clean Ir(111), surface Ir atom (bonded to 9 Ir, and to O of the adsorbate; level with the adsorbate-free surface's top heavy atom; one of 2 alike) beside intact adsorbed hexafluoroacetylacetone (enol), adsorbate coverage of 0.98 per nm² by r2SCAN+rVV10 => shortest bond length Ir-Ir 2.66 Å, longest bond length Ir-Ir 2.78 Å, bond length Ir-O (to the adsorbate) 2.43 Å